{"compound": "trigonal Au2Cu2Sn3Bi intermetallic", "space_group": "P3m1, #156", "system": "neutral Sn antisite on the Au site (next to 3 Bi, 2 Cu and 3 Sn), 32-atom cell, from the pure elements", "method": "SevenNet-0 (machine-learned potential)", "defect formation energy [eV]": 0.53}
{"compound": "orthorhombic NbRh intermetallic", "space_group": "Pmma, #51", "method": "HSE", "density of states within about 0.4 eV of the Fermi level [states/eV per atom]": 0.729}
{"compound": "RhCu4Al5", "space_group": "P4/m", "method": "GGA-PBEsol", "elastic constant C33 [GPa]": 171.2, "elastic constant C44 [GPa]": 106.1, "Poisson's ratio (Hill average)": 0.332, "longitudinal speed of sound in a polycrystal [km/s]": 5.933, "transverse speed of sound in a polycrystal [km/s]": 2.978, "elastic Debye temperature [K]": 423.8}
{"compound": "orthorhombic FePd2Mn3Ni9 intermetallic", "space_group": "Imm2, #44", "method": "PET-OMat-S (machine-learned potential)", "shear modulus (Hill average) [GPa]": 68.09, "Young's modulus (Hill average) [GPa]": 178.7, "highest zone-centre vibration of the computed cell [cm⁻¹]": 284.8, "energy of mixing from FeMnNi3 and PdMnNi3 in the Imm2 structure [meV/atom]": -8.481, "Poisson's ratio (Hill average)": 0.312, "longitudinal speed of sound in a polycrystal [km/s]": 5.298}
{"compound": "rhombohedral scandium indium aluminum nitride (ScIn2AlN4)", "space_group": "R3m, #160", "method": "HSE", "theoretical band gap [eV]": 2.77}
{"compound": "monoclinic Mn3Ga2Al2 intermetallic", "space_group": "C2/m, #12", "system": "(100) face, 4.0 Å film", "method": "HISS", "density of states within about 0.2 eV of the Fermi level [states/eV per atom]": 0.464, "spin polarisation near the Fermi level [%]": -25.17, "largest spin moment on one atom [μB]": 4.336}
{"compound": "trigonal RhPt4Cu7 intermetallic", "space_group": "P-3m1, #164", "system": "Au at the Cu position (site 4 of 4), 3.57% Au", "method": "r²SCAN", "lattice constant a [Å]": 2.692, "lattice constant c [Å]": 25.43, "mean distance from the doped site to its 12 nearest neighbours [Å]": 2.711, "change in volume per atom [%]": 0.783}
{"compound": "CrPd3Cu3", "space_group": "P63/m", "system": "(0001) surface, 4.4 Å film", "method": "GGA-PBEsol", "remark": "not the ground state", "net moment [μB/atom]": 0.57}